Calculated properties

BLYP predicts that Y<sub>2</sub>AgCd (No. 123) (+2.4% biaxial strain in the (001) plane) has an electronic density of states near the Fermi level (within about 0.2 eV) of 1.015 states/eV per atom, a mean Fermi velocity ⟨v<sub>F</sub>⟩ of 2.750 10⁵ m/s and a mean in-plane stress σ<sub>∥</sub> (positive = tensile) of 1.606 GPa.
DFT (PBEsol) predicts that Ni<sub>7</sub>Li<sub>3</sub> (No. 12) has an electronic density of states near the Fermi level (within about 0.2 eV) of 1.064 states/eV per atom, a spin polarisation near the Fermi level of -43.24 % and a max. atomic spin moment m<sub>s</sub> of 0.485 μB.
hybrid DFT (HSE06) predicts that TiBi<sub>2</sub>Sb (No. 36) (on the lattice of HfBi2Sb) has an electronic density of states near the Fermi level (within about 0.2 eV) of 0.465 states/eV per atom.
AM05 predicts that Au<sub>3</sub>Mg (No. 139) (+2% uniaxial strain along [001], other dimensions held) has an electronic density of states near the Fermi level (within about 0.2 eV) of 0.304 states/eV per atom and a mean Fermi velocity ⟨v<sub>F</sub>⟩ of 11.34 10⁵ m/s.
DFT (PBEsol) gives Ta<sub>7</sub>Pd (No. 200) an electronic density of states near the Fermi level (within about 0.2 eV) of 1.150 states/eV per atom, a G<sub>Hill</sub> of 81.38 GPa, a Young's modulus (Voigt–Reuss–Hill average) of 216.9 GPa, a C11 of 360.1 GPa, a C12 of 143.6 GPa and a C44 of 67.13 GPa.
r2SCAN+rVV10 gives MgY2 (I4/mmm) (on the lattice of MgLa2) an electronic density of states near the Fermi level (within about 0.2 eV) of 1.600 states/eV per atom and a mean Fermi velocity ⟨v<sub>F</sub>⟩ of 1.972 10⁵ m/s.
DFT (PBEsol) gives Cu<sub>5</sub>Zn<sub>4</sub>Ga (No. 123) (on the lattice of Cu5Zn4Sn) an electronic density of states near the Fermi level (within about 0.2 eV) of 0.256 states/eV per atom.
LAK predicts that B2 TaRu (No. 221) (at 1.5 GPa) has an electronic density of states near the Fermi level (within about 0.2 eV) of 1.522 states/eV per atom and a mean Fermi velocity ⟨v<sub>F</sub>⟩ of 3.389 10⁵ m/s.
DFT (LDA) predicts that ordered Ge<sub>0.125</sub>Si<sub>0.875</sub> (No. 166) has an electronic density of states near the Fermi level (within about 0.2 eV) of 0.443 states/eV per atom.
vdW-DF-C09 predicts that BaCu<sub>2</sub>InSe<sub>3</sub>S (No. 8) has an electronic density of states near the Fermi level (within about 0.2 eV) of 0.392 states/eV per atom.
hybrid DFT (HSE06) predicts that Zr<sub>2</sub>Si<sub>2</sub>CGe<sub>3</sub> (No. 35) has an electronic density of states near the Fermi level (within about 0.2 eV) of 0.244 states/eV per atom.
DFT (r2SCAN) predicts that ScRhGe (No. 189) (+1.6% uniaxial strain along [11-20], other dimensions held) has an electronic density of states near the Fermi level (within about 0.2 eV) of 0.379 states/eV per atom, an energy relative to the unstrained structure of 3.345 meV/atom and a uniaxial stress (tension positive) of 3.939 GPa.